First-principles data

[HSE06] HgBiAs [No. 156]: computed VBM–CBM gap = 0.0 eV